[TM] Sn2Ge3S2Se3 in Cm, no. 8, (010) face, film thickness 5.9 Å: EA = 4.05 eV
[HISS] YAlC (yttrium aluminum carbide) in Cmcm, no. 63, (110) face, film thickness 6.5 Å: workfunction = 3.16 eV
[DFT-r2SCAN] intermetallic Ta4TiPt3 in Cmmm, no. 65: enthalpy of formation = -0.55 eV/atom
[DFT-r2SCAN] W2MoGe3Si3 in Fmm2, Al substituting for Si (next to 1 Ge, 4 Mo, 4 Si and 1 W), 1 in 12: average DOS within approximately ±0.4 eV of the Fermi level = 0.197 states/eV per atom
[DFT-PBEsol] RhPd2Cu9 in P4/mmm, neutral Rh vacancy, 48-atom cell: average DOS within approximately ±0.4 eV of the Fermi level = 0.536 states/eV per atom
[DFT-PBEsol] intermetallic Mg5YPt in Cmcm, no. 63, Ni-for-Pt substitution (NiPt), 1/6 substitution: average DOS within approximately ±0.4 eV of the Fermi level = 0.491 states/eV per atom
[MS-PBEl] In2AlN2As in Imm2, Hg substituting for In, 1 in 10 (remark: doubtful: it includes the strain energy of another functional's geometry): energy of substitution = 1.85 eV
[DFT (LDA)] A15 Cr3Pt in Pm-3n: average DOS within approximately ±0.4 eV of the Fermi level = 1.398 states/eV per atom
[DFT-r2SCAN] Ba2SrB2O6 in C2/m, no. 12, neutral Ba monovacancy (VBa), 33-site supercell, all Δμ = 0 relative to the elemental phases: E_f = 8.49 eV
[DFT-PBEsol] intermetallic PtPd2Ag3 in P-3m1, no. 164, neutral Pt on the Ag site (PtAg), 36-site supercell, all Δμ = 0 relative to the elemental phases: E_f = 0.14 eV
[HISS] BaCeN2 (barium cerium nitride) in P6_3/mmc, no. 194, (11-20) face, film thickness 9.1 Å: calculated bandgap energy = 1.21 eV
[DFT-PBEsol] A15 V3Ir, Pb-for-Ir substitution (Pb_{Ir}), x_Pb = 25%: average DOS within approximately ±0.4 eV of the Fermi level = 1.040 states/eV per atom
[PET-OMat-S+D3(BJ) (machine-learned potential)] Cd2ZnTe3 (cadmium zinc telluride) in Cc, no. 9, (010) face, film thickness 13.5 Å: specific surface energy = 0.39 J m⁻²
[DFT-PBEsol] La6IrTe2 (lanthanum iridium telluride) in P-62m, no. 189: single-crystal elastic constant C33 = 94.60 GPa, single-crystal elastic constant C44 = 38.46 GPa, Poisson's ratio νH in the Hill approximation = 0.264, longitudinal wave speed cL in a polycrystal = 3.519 km s⁻¹, polycrystalline transverse sound velocity = 1.992 km s⁻¹, Debye temperature from elastic constants = 214.2 K
[DFT-r2SCAN] K2NaNbO4 (potassium sodium niobium oxide) in I-4, no. 82, (100) face, film thickness 11.4 Å: IP = 5.15 eV
[HSEsol] intermetallic IrCo8 in I4/mmm, no. 139: average DOS within approximately ±0.2 eV of the Fermi level = 0.407 states/eV per atom, spin polarization near the Fermi level = -50.91 %, highest spin magnetic moment among all atomic sites = 2.048 Bohr magnetons